With PBEsol, we obtain for N₄Ta₃V (11-20) in P-6m2 (5.8 Å thin film) a net magnetic moment of 0.1 μB/atom.
Calculations on Ag3Pt4 in I4/mmm with PBEsol yield a volume of 16 Å³/atom.
Calculations on a Fe_Co center in Co₂In₃ in P-3m1 (on 1 of 12 sublattice sites) with HSE06 (remark: doubtful: the cells may differ in a second way, such as a distortion that only some of them made, so their differences needn't come from the stated change) yield a density of states within about 0.4 eV of the Fermi level of 0.266 states/eV per atom, a spin polarisation near the Fermi level of -30.56 %, a net spin moment of the cell of 17.76 μB and a largest spin moment on one atom of 2.918 μB.
Calculations on Li₃NbO₄ (100) in I4/mmm (6.1 Å thin film) with HSE06 yield a mean distance to the nearest neighbour of 1.945 Å, a distance between the film's outermost nuclei of 5.192 Å and a shortest distance between two atoms of 1.831 Å.
With LDA, we obtain for a neutral Liᵢ center in Hf₂Nb₂S₁₀Zr in P3m1 (vs. pure elements, 45 atoms/cell) (remark: doubtful: it includes the strain energy of another functional's geometry) a formation energy of -2.1 eV.
Calculations on an In_Pd center (site 2 of 4) in HfPd₉Zn₂ in P4/mmm (on 1 of 36 sublattice sites) with r2SCAN yield a substitution energy of -1.5 eV.
Calculations on BiInF6 in R-3 with PBEsol yield a lowest optical phonon at the zone centre (negative if imaginary) of 70.91 cm⁻¹.
With HSE12, we obtain for the (110) surface of NbPt4Pd2 in C2/m (10.7 Å film) a calculated band gap of 0.0 eV.
Calculations on K₂MoO₂S₂ (001) in C2/c (12.3 Å thin film) with r2SCAN+rVV10 yield a surface energy of 0.3 J/m2.
With HISS, we obtain for a Ta_Hf center in GaHf₂N in R-3m (on 1 of 14 sublattice sites) a density of states within about 0.4 eV of the Fermi level of 0.287 states/eV per atom.
With HISS, we obtain for BiNiSn₆ (110) in C2/m (17.1 Å thin film) a density of states within about 0.2 eV of the Fermi level of 0.345 states/eV per atom.
Calculations on Mo₅TiV₆ (010) in Cmmm (12.9 Å thin film) with r2SCAN yield a surface energy of 2.8 J/m2.
Calculations on Cs4SnPb3Br12 in I4/m with mBEEF (remark: doubtful: it includes the strain energy of another functional's geometry) yield an energy of mixing from CsPbBr3 and CsSnBr3 in the P4/mbm structure of 0.965 meV/atom.
Calculations on Pd₂Te₃ in R-3m with BEEF-vdW (remark: doubtful: it includes the strain energy of another functional's geometry) yield a formation energy of -0.3 eV/atom.
With LDA, we obtain for a 2D form of MoS₃SeW in C2/m (1 layer thick) a mean electron effective mass of 0.41 m_e.
Calculations on a slab model of the (11-20) surface of FrLuS₂ (about 8 Å thick, orientation given in the ordered crystal's axes, with rubidium in place of the outermost francium) with HISS yield a calculated smallest direct gap of 3.593 eV.